First-principles data

crystal & space group & case & functional & remark & maximum host-atom displacement [Å] \\
\hline
Ca2MgNi4Sb3 & P-4m2 & neutral Mg interstitial, 30-atom cell & r²SCAN & - & 1.042 \\
Sn4S6SeTe & R3m & neutral Te interstitial, 24-atom cell & r²SCAN & - & 0.151 \\
CuI$_{2}$O$_{6}$ & P2$_{1}$/m & neutral copper interstitial ($\mathrm{Cu_{i}}$), 36-atom host supercell & r²SCAN+D3(BJ) & - & 0.517 \\
Y$_{2}$Au$_{2}$In & P4/mbm & neutral yttrium interstitial ($\mathrm{Y_{i}}$), 30-atom host supercell & r²SCAN & - & 0.977 \\
Li$_{2}$ThTl$_{2}$S$_{4}$ & C2/m & neutral thallium interstitial ($\mathrm{Tl_{i}}$), 36-atom host supercell & r²SCAN & - & 0.630 \\
SrPb$_{2}$O$_{2}$Cl$_{2}$ & C2/m & neutral lithium interstitial ($\mathrm{Li_{i}}$), 28-atom host supercell & r²SCAN+rVV10 & - & 0.440 \\
Ir3B2 & Fdd2 & neutral N interstitial, 30-atom cell & r²SCAN & - & 1.150 \\
Hf$_{5}$Co$_{2}$Au & I4/mcm & neutral hafnium interstitial ($\mathrm{Hf_{i}}$), 32-atom host supercell & r²SCAN & - & 1.707 \\
FrCu$_{3}$S$_{2}$ & P$\bar{3}$m1 & neutral sulfur interstitial ($\mathrm{S_{i}}$), 36-atom host supercell & r²SCAN & - & 0.476 \\
Rb$_{2}$PdAgF$_{6}$ & I4/mmm & neutral rubidium interstitial ($\mathrm{Rb_{i}}$), 30-atom host supercell & PBEsol & - & 0.627 \\
tetragonal InGaAl2Sb4 & P-42m & neutral native antimony interstitial, cell size N_atoms = 32 & r²SCAN & doubtful: a label or description may not fit the structure that was computed & 1.895 \\
Cd5ZnSe6 & P3m1 & neutral Se interstitial, 36-atom cell & r²SCAN & - & 1.157 \\
CaLa4Te5 & I4/m & neutral C interstitial, 30-atom cell & r²SCAN & - & 0.384 \\
FeZrAs$_{2}$ & P4/nmm & neutral arsenic interstitial ($\mathrm{As_{i}}$), 32-atom host supercell & r²SCAN & - & 1.131 \\
RaCoTeO$_{6}$ & P312 & neutral neon interstitial ($\mathrm{Ne_{i}}$), 27-atom host supercell & r²SCAN & - & 0.087 \\
Si$_{7}$C & I$\bar{4}$2m & neutral carbon interstitial ($\mathrm{C_{i}}$), 32-atom host supercell & r²SCAN & - & 0.890 \\
ScIn$_{2}$GaO$_{6}$ & Cm & neutral oxygen interstitial ($\mathrm{O_{i}}$), 30-atom host supercell & r²SCAN & - & 0.782 \\
GaBP$_{2}$ & Pmc2$_{1}$ & neutral gallium interstitial ($\mathrm{Ga_{i}}$), 32-atom host supercell & r²SCAN & - & 1.191 \\
Sc3Co2Al4 & P-6 & neutral Al-on-Sc antisite, 27-atom cell & PBEsol & - & 0.114 \\
Zr$_{4}$GaSnN$_{2}$ & P$\bar{6}$m2 & neutral zirconium interstitial ($\mathrm{Zr_{i}}$), 32-atom host supercell & r²SCAN & - & 1.871 \\
Y$_{2}$NiZn$_{7}$ & P$\bar{4}$m2 & neutral zinc interstitial ($\mathrm{Zn_{i}}$), 30-atom host supercell & r²SCAN & - & 2.233 \\
UNi$_{5}$ & F$\bar{4}$3m & neutral hydrogen interstitial ($\mathrm{H_{i}}$), 24-atom host supercell & r²SCAN & - & 0.219 \\
BaSrGa$_{4}$O$_{8}$ & P$\bar{3}$1m & neutral copper interstitial ($\mathrm{Cu_{i}}$), 42-atom host supercell & r²SCAN & - & 0.415 \\
TlPdF$_{3}$ & Pm$\bar{3}$m & neutral fluorine interstitial ($\mathrm{F_{i}}$), 40-atom host supercell & r²SCAN & - & 0.373 \\